reaction Ir(C2H4)2Cp(g) + 9/16 N2H4(g) → Ir(s) + 7/8 CpH(g) + 7/4 C2H4(g) + 9/8 HCN(g) + 15/16 H2(g)
functional: ωB97M-V with measured sublimation enthalpies
remark: this method missed its lab check
reaction enthalpy at 298 K: 0.89 eV

the reaction Mo(N(CH3)2)4(g) + 12 HCOOH(g) → Mo(s) + 7 CO2(g) + 10 CO(g) + 12 H2(g) + 3 CH4(g) + 4 NH3(g)
functional: ωB97M-V with measured sublimation enthalpies
remark: this method missed its lab check
reaction enthalpy at 298 K: 2.31 eV

balanced reaction W(CO)₆(g) + 12 H₂(g) ⟶ W(s) + 6 H₂O(g) + 3 C₂H₄(g)
functional: CCSD(T) with measured sublimation enthalpies
reaction enthalpy at 298 K: -3.80 eV

reaction Ni(dmap)2(g) + CH3CH(CH3)OH(g) → Ni(s) + CH3C(CH3)O(g) + 2 HCN(g) + 2 CO(g) + 6 CH4(g), dmap: 1-dimethylamino-2-propoxide
functional: CCSD(T) with measured sublimation enthalpies
reaction enthalpy at 298 K: 1.48 eV

reaction 1/2 [Cu(Me-amd)]2(g) + Zn(C2H5)2(g) → Cu(s) + Zn(Me-amd)(C2H5)(g) + 1/2 C2H4(g) + 1/2 C2H6(g), Me-amd: N,N'-dimethylacetamidinate
functional: ωB97M-V with measured sublimation enthalpies
remark: this method missed its lab check
reaction enthalpy at 298 K: -0.92 eV

the reaction Ru(dmpd)2(g) + CH3OH(g) → Ru(s) + 2 Hdmpd(g) + HCHO(g), Hdmpd: 2,4-dimethyl-1,3-pentadiene, dmpd: 2,4-dimethylpentadienyl
functional: CCSD(T) with measured sublimation enthalpies
reaction enthalpy at 298 K: 0.02 eV